DFT results

crystal, method, remark, result
I-42d CuGaTe2(110) on Pnma LaYO3(100), r2SCAN+rVV10, -, work of separation 1.17 J/m²; shortest distance across 1.84 Å; interface dipole 1.14 eV
TiSi (110) grown on K3Sb (10-11), r2SCAN+rVV10, this method failed a lab check: work of separation, work of separation 0.82 J/m²
V3Sn (100) grown on Ag2BaGeS4 (001), r2SCAN+rVV10, this method failed a lab check: work of separation, work of separation 1.98 J/m²
film of CaCd2As2 (0001) on CaCN2 (01-12), r2SCAN+rVV10 with HSE06 band edges, -, valence offset (film less substrate) 2.27 eV; conduction offset (film less substrate) -1.67 eV